At the DFT (r2SCAN) level, the (20-21) surface of LuGaO3 (space group P63/mmc) (remark: may be polar) shows a surface energy of 1.30 J m-2.
According to r2SCAN+rVV10, the (100) surface of Sc4Sb3 (space group I-43d, #220) has a surface energy of 1.13 J m-2.
According to DFT (r2SCAN), the (21-30) surface of IrLa (space group P6_3/mmc, #194) has a surface energy of 1.15 J m-2.
According to r2SCAN+rVV10, the (110) surface of Cu2SiTe3 (space group Cc, #9) has a surface energy of 0.50 J m-2.
At the r2SCAN+rVV10 level, the (010) surface of GaMgAgSe3 (space group Cm, #8) shows a surface energy of 0.45 J m-2.
At the DFT (r2SCAN) level, the (101) surface of Al7Sc8CoF48 (space group R-3, #148) shows a surface energy of 0.78 J m-2.
At the DFT (r2SCAN) level, the (120) surface of NaGdI4 (space group P2/c) shows a surface energy of 0.15 J m-2.
According to DFT (r2SCAN), the (201) surface of YLi5S4 (space group P2/m, #10) has a surface energy of 0.52 J m-2.
According to DFT (r2SCAN), the (100) surface of chalcopyrite BeSnAs2 (space group I-42d) has a surface energy of 0.85 J m-2.
According to DFT (r2SCAN), the (21-30) surface of Hg3Ho (space group P6_3/mmc, #194) (remark: perhaps lowered by a distortion) has a surface energy of 0.74 J m-2.
At the DFT (r2SCAN) level, the (0001) surface of Zr6O (space group P-31m, #162) shows a surface energy of 1.66 J m-2.
At the DFT (r2SCAN) level, the (0001) surface of Mn2Ti (space group P6_3/mmc, #194) shows a surface energy of 2.55 J m-2.
According to DFT (r2SCAN), the (111) surface of Al2Mg10Ba (space group Fmmm, #69) has a surface energy of 0.73 J m-2.
At the DFT (r2SCAN) level, the (11-20) surface of RuSr3LiO6 (space group R-3c, #167) shows a surface energy of 1.09 J m-2.
According to r2SCAN+rVV10, the (11-1) surface of wolframite indium orthoniobate has a surface energy of 1.20 J m-2.
According to DFT (r2SCAN), the (100) surface of AgMg2InS4 (space group Cm) (remark: may be polar) has a surface energy of 0.57 J m-2.
According to DFT (r2SCAN), the (100) surface of Y3AgGa3 (space group C2/m) has a surface energy of 1.23 J m-2.
According to DFT (r2SCAN), the (20-1) surface of LaPt2Al3 (space group C2/m) has a surface energy of 1.37 J m-2.
At the DFT (r2SCAN) level, the (111) surface of GdTl (space group P4/mmm) shows a surface energy of 1.00 J m-2.
At the DFT (r2SCAN) level, the (111) surface of cubic germanium(II) telluride (remark: perhaps lowered by a distortion) shows a surface energy of 0.22 J m-2.
At the DFT (r2SCAN) level, the (101) surface of CuPdCa (space group Imma, #74) shows a surface energy of 1.07 J m-2.
According to DFT (r2SCAN), the (20-21) surface of Sc4SiN3 (space group P6_3/mmc, #194) has a surface energy of 1.85 J m-2.
According to r2SCAN+rVV10, the (101) surface of LaAg2Bi2 (space group P4/nmm) has a surface energy of 0.53 J m-2.
According to r2SCAN+U+rVV10, the (001) surface of CoTi2O5 (space group Cmcm) has a surface energy of 1.16 J m-2.